Calculated properties

DFT (r2SCAN) run on CuInSe2 [P-4m2] finished: theoretical density = 5.680 g/cc, average nearest-neighbor distance = 2.473 angstrom, a = 4.124 angstrom, lattice parameter c = 5.781 angstrom, mean interatomic distance between selenium and its 4 nearest neighbouring atoms = 2.522 angstrom [experiment: CuInSe2 (chalcopyrite, I-42d): density 5.77 g/cm³]
DFT (PBEsol) run on CoIrAl₂ [P4/mmm, tetragonal], 4 + 4 superlattice finished: theoretical density = 10.24 g/cc, average nearest-neighbor distance = 2.509 angstrom, a = 2.922 angstrom, lattice parameter c = 23.18 angstrom, mean interatomic distance between cobalt and its 8 nearest neighbouring atoms = 2.476 angstrom, mean interatomic distance between iridium and its 8 nearest neighbouring atoms = 2.573 angstrom
HISS run on NiGe₂ (nickel digermanide) [Fm-3m, cubic] finished: theoretical band-gap energy = 0.00 eV
rVV10 run on AgScS₂ [I-42d, tetragonal] finished: mean atomic volume = 24.6 A^3/atom
PBEsol+DMFT run on PtPdNiGa [Pmmm] finished: largest persistent d-electron local moment in the paramagnet = 0.447 Bohr magnetons, largest equal-time local magnetic moment of any d shell = 1.036 Bohr magnetons, quasiparticle mass renormalisation = 2.076
DFT (PBEsol) run on Cs3RbSn4Bi2Sb2 [Cm], 1 + 1 superlattice finished: mean atomic volume = 40.6 A^3/atom
hybrid DFT (HSE06) run on Ti₂AgAu [Pmm2, orthorhombic], 3 + 3 superlattice finished: D(E) averaged from about 0.4 eV below to about 0.4 eV above EF = 0.519 states/eV per atom, spin polarization around the Fermi energy = -0.34 %, highest spin magnetic moment among all atomic sites = 1.362 Bohr magnetons
DFT (r2SCAN) run on Ta5VPdAu [Pm], 2 + 2 superlattice finished: mean atomic volume = 17.0 A^3/atom
MACE-MPA-0 (machine-learned potential) run on Si2SnGe [P-4m2], 2 + 2 superlattice finished: elastic Debye temperature θD = 306.8 K
DFT (PBEsol) run on Mo₂Ni₃Pt₃ [R-3m, rhombohedral], 1 + 1 superlattice finished: ΔEf = -0.02 eV per atom
DFT (PBEsol) run on Y10CP [R-3m], 1 + 1 superlattice finished: ΔEf = -0.30 eV per atom
MACE-MPA-0 (machine-learned potential) run on Mn10FeCo [Cmmm], 2 + 2 superlattice finished: mean atomic volume = 11.0 A^3/atom
DFT (PBEsol) run on Ni₄CuAgPb₂ [Pmm2, orthorhombic], 1 + 1 superlattice finished: D(E) averaged from about 0.4 eV below to about 0.4 eV above EF = 0.630 states/eV per atom
PET-OMat-S (machine-learned potential) run on ZnCdSb₂P₂ [Pm, monoclinic], 1 + 1 superlattice finished: mean atomic volume = 22.9 A^3/atom
DFT (PBEsol) run on ordered Zr₀.₅Ti₀.₅Te [P-6m2, hexagonal], 4 + 4 superlattice finished: R at 589 nm = 45.57 %, index of refraction at 589 nm = 3.569, optical constant k at λ = 589 nm = 2.313, index of refraction at 193 nm = 1.790, optical constant k at λ = 193 nm = 2.376
MACE-MPA-0 (machine-learned potential) run on ZnGePSb [Cc, monoclinic] finished: isotropic shear modulus μ (Hill approximation) = 25.94 GPa, Hill-averaged Young's modulus = 68.14 GPa, frequency of the highest optical mode at Γ in the computed cell = 318.9 cm⁻¹, Poisson's ratio (Voigt–Reuss–Hill average) = 0.313, speed of sound (longitudinal, polycrystalline) = 4.389 km/s, polycrystalline transverse sound velocity = 2.289 km/s